DFT results

r2SCAN+rVV10 gives wurtzite Al0.67Sc0.33N alloyed with Lu at 16.7% of the cation sites (σ = 0, single SQS configuration, Al24Sc16Lu8N48) (remark: this method missed its lab check) an optical permittivity perpendicular to c of 5.35 and an optical permittivity along c of 5.61. DFT (r2SCAN) predicts that wurtzite Al0.67Sc0.33N with Ga on 8.33% of the cation sites ((0001) film at -1% biaxial strain, one quasi-random Al28Sc16Ga4N48 cell) (remark: the same calculation in r2SCAN+rVV10 missed its lab check) has an optical permittivity perpendicular to c of 5.03 and an optical permittivity along c of 5.25. DFT-LDA gives wurtzite ZnO with Mg on 16.7% of the cation sites ((0001) film at 0% biaxial strain, one quasi-random Zn40Mg8O48 cell) (remark: the same calculation in r2SCAN+rVV10 missed its lab check) an optical permittivity perpendicular to c of 4.42 and an optical permittivity along c of 4.51. r2SCAN+rVV10 gives wurtzite AlN with Mg on 25% of the cation sites and Hf on 25% of the cation sites, with the dopants confined to every second basal plane (stress-free, Al24Mg12Hf12N48 cell) (remark: this method missed its lab check) an optical permittivity perpendicular to c of 5.12 and an optical permittivity along c of 5.35. DFT (r2SCAN) predicts that wurtzite Al0.83Sc0.17N alloyed with Gd at 2.08% of the cation sites (σ = 0, single SQS configuration, Al39Sc8GdN48) (remark: the same calculation in r2SCAN+rVV10 missed its lab check) has an optical permittivity perpendicular to c of 4.67 and an optical permittivity along c of 4.85. DFT (PBEsol) predicts that wurtzite GaN co-doped with Li (8.33% of cation sites) and Hf (16.7% of cation sites) (σ = 0, single SQS configuration, Ga36Hf8Li4N48) (remark: the same calculation in r2SCAN+rVV10 missed its lab check) has an optical permittivity perpendicular to c of 6.17 and an optical permittivity along c of 6.40. r2SCAN+rVV10 gives wurtzite AlN co-doped with Zn (16.7% of cation sites) and Hf (16.7% of cation sites) ((0001) film, +1% biaxial strain, one Al32Zn8Hf8N48 SQS) (remark: this method missed its lab check) an optical permittivity perpendicular to c of 5.07 and an optical permittivity along c of 5.29. r2SCAN+rVV10 gives wurtzite AlN with Mg on 6.25% of the cation sites and Mo on 2.08% of the cation sites (stress-free, one quasi-random Al44Mg3MoN48 cell) (remark: this method missed its lab check) an optical permittivity perpendicular to c of 4.43 and an optical permittivity along c of 4.72. DFT-LDA gives wurtzite GaN with Mg on 8.33% of the cation sites and Hf on 8.33% of the cation sites ((0001) film at 0% biaxial strain, one quasi-random Ga40Mg4Hf4N48 cell) (remark: the same calculation in r2SCAN+rVV10 missed its lab check) an optical permittivity perpendicular to c of 5.84 and an optical permittivity along c of 6.05. DFT (PBEsol) gives wurtzite ZnO alloyed with Mg at 66.7% of the cation sites ((0001) film, 0% biaxial strain, one Mg32Zn16O48 SQS) (remark: the same calculation in r2SCAN+rVV10 missed its lab check) an optical permittivity perpendicular to c of 3.48 and an optical permittivity along c of 3.57. DFT-LDA gives wurtzite Ga0.75Sc0.25N with Lu on 8.33% of the cation sites (stress-free, one quasi-random Ga32Sc12Lu4N48 cell) (remark: the same calculation in r2SCAN+rVV10 missed its lab check) an optical permittivity perpendicular to c of 6.19 and an optical permittivity along c of 6.37. r2SCAN+rVV10 gives cation-deficient wurtzite AlN with 2.08% of cation sites vacant to compensate Zr on 6.25% of cation sites ((0001) film, +2% biaxial strain, one Al44Zr3N48 SQS) (remark: this method missed its lab check) an optical permittivity perpendicular to c of 4.50 and an optical permittivity along c of 4.70. DFT (r2SCAN) gives wurtzite AlN co-doped with Ca (8.33% of cation sites) and Ti (8.33% of cation sites) ((0001) film, 0% biaxial strain, one Al40Ca4Ti4N48 SQS) (remark: the same calculation in r2SCAN+rVV10 missed its lab check) an optical permittivity perpendicular to c of 4.70 and an optical permittivity along c of 4.97. DFT (r2SCAN) gives wurtzite Al0.83Sc0.17N alloyed with Ga at 16.7% of the cation sites (σ = 0, single SQS configuration, Al32Sc8Ga8N48) (remark: the same calculation in r2SCAN+rVV10 missed its lab check) an optical permittivity perpendicular to c of 4.77 and an optical permittivity along c of 4.96. DFT (PBEsol) predicts that wurtzite AlN alloyed with La at 8.33% of the cation sites ((0001) film, +3% biaxial strain, one Al44La4N48 SQS) (remark: the same calculation in r2SCAN+rVV10 missed its lab check) has an optical permittivity perpendicular to c of 5.18 and an optical permittivity along c of 5.31. r2SCAN+rVV10 predicts that wurtzite AlN co-doped with Sr (4.17% of cation sites) and Ge (4.17% of cation sites) (σ = 0, single SQS configuration, Al44Sr2Ge2N48) (remark: this method missed its lab check) has an optical permittivity perpendicular to c of 4.37 and an optical permittivity along c of 4.53. hybrid DFT (HSE06) predicts that wurtzite GaN with Mg on 4.17% of the cation sites and Nb on 2.08% of the cation sites (stress-free, one quasi-random Ga45Mg2NbN48 cell) (remark: the same calculation in r2SCAN+rVV10 missed its lab check) has an optical permittivity perpendicular to c of 5.14 and an optical permittivity along c of 5.30. DFT-LDA gives wurtzite GaN alloyed with B at 4.17% of the cation sites (σ = 0, single SQS configuration, Ga46B2N48) (remark: the same calculation in r2SCAN+rVV10 missed its lab check) an optical permittivity perpendicular to c of 5.64 and an optical permittivity along c of 5.82. DFT (r2SCAN) predicts that wurtzite AlN co-doped with Mg (8.33% of cation sites) and Zr (8.33% of cation sites) ((0001) film, 0% biaxial strain, one Al40Mg4Zr4N48 SQS) (remark: the same calculation in r2SCAN+rVV10 missed its lab check) has an optical permittivity perpendicular to c of 4.56 and an optical permittivity along c of 4.79. r2SCAN+rVV10 gives wurtzite GaN co-doped with Zn (4.17% of cation sites) and Hf (4.17% of cation sites) (σ = 0, single SQS configuration, Ga44Zn2Hf2N48) (remark: this method missed its lab check) an optical permittivity perpendicular to c of 5.50 and an optical permittivity along c of 5.69. hybrid DFT (HSE06) predicts that wurtzite AlN carrying Zn on the cation sublattice at 4.17% site occupancy and O on the anion sublattice at 4.17% site occupancy (σ = 0, single SQS configuration, Al46Zn2N46O2) (remark: the same calculation in r2SCAN+rVV10 missed its lab check) has an optical permittivity perpendicular to c of 4.12 and an optical permittivity along c of 4.30. hybrid DFT (HSE06) predicts that wurtzite GaN co-doped with Mg (4.17% of cation sites) and Zr (4.17% of cation sites) (σ = 0, single SQS configuration, Ga44Mg2Zr2N48) (remark: the same calculation in r2SCAN+rVV10 missed its lab check) has an optical permittivity perpendicular to c of 5.15 and an optical permittivity along c of 5.31. DFT-LDA gives wurtzite GaN with Mg on 25% of the cation sites and Nb on 12.5% of the cation sites (stress-free, one quasi-random Ga30Mg12Nb6N48 cell) (remark: the same calculation in r2SCAN+rVV10 missed its lab check) an optical permittivity perpendicular to c of 6.17 and an optical permittivity along c of 6.50. DFT (PBEsol) gives wurtzite GaN co-doped with Be (25% of cation sites) and Sn (25% of cation sites) (σ = 0, single SQS configuration, Ga24Be12Sn12N48) (remark: the same calculation in r2SCAN+rVV10 missed its lab check) an optical permittivity perpendicular to c of 6.62 and an optical permittivity along c of 6.79. DFT (r2SCAN) gives wurtzite GaN with Y on 16.7% of the cation sites ((0001) film at +3% biaxial strain, one quasi-random Ga40Y8N48 cell) (remark: the same calculation in r2SCAN+rVV10 missed its lab check) an optical permittivity perpendicular to c of 5.98 and an optical permittivity along c of 5.91. DFT (PBEsol) gives wurtzite AlN alloyed with Gd at 8.33% of the cation sites ((0001) film, +3% biaxial strain, one Al44Gd4N48 SQS) (remark: the same calculation in r2SCAN+rVV10 missed its lab check) an optical permittivity perpendicular to c of 5.00 and an optical permittivity along c of 5.18. DFT (PBEsol) gives wurtzite AlN with Mg on 25% of the cation sites and Sn on 25% of the cation sites (stress-free, one quasi-random Al24Mg12Sn12N48 cell) (remark: the same calculation in r2SCAN+rVV10 missed its lab check) an optical permittivity perpendicular to c of 5.56 and an optical permittivity along c of 5.88. DFT (r2SCAN) gives layer-ordered wurtzite AlN with In on 25% of cation sites, filling one basal plane after the next adjacent one (fully relaxed Al36In12N48 supercell) (remark: the same calculation in r2SCAN+rVV10 missed its lab check) an optical permittivity perpendicular to c of 4.81 and an optical permittivity along c of 5.11. DFT (r2SCAN) predicts that wurtzite AlN with La on 25% of the cation sites (stress-free, one quasi-random Al36La12N48 cell) (remark: the same calculation in r2SCAN+rVV10 missed its lab check) has an optical permittivity perpendicular to c of 5.55 and an optical permittivity along c of 5.59. DFT (PBEsol) predicts that wurtzite GaN co-doped with Be (8.33% of cation sites) and Zr (8.33% of cation sites) (σ = 0, single SQS configuration, Ga40Be4Zr4N48) (remark: the same calculation in r2SCAN+rVV10 missed its lab check) has an optical permittivity perpendicular to c of 6.15 and an optical permittivity along c of 6.39. r2SCAN+rVV10 gives Al0.67Sc0.33N:As (wurtzite, 2.08% of anion sites substituted) (σ = 0, single SQS configuration, Al32Sc16N47As) (remark: this method missed its lab check) an optical permittivity perpendicular to c of 5.10 and an optical permittivity along c of 5.39. r2SCAN+rVV10 gives wurtzite-type Al0.75Sc0.25N substituted with magnesium on 12.5% of the cation sites and compensating nitrogen vacancies on 4.17% of the nitrogen sites (σ = 0, single SQS configuration, Al30Sc12Mg6N46) (remark: this method missed its lab check) an optical permittivity perpendicular to c of 4.93 and an optical permittivity along c of 5.20.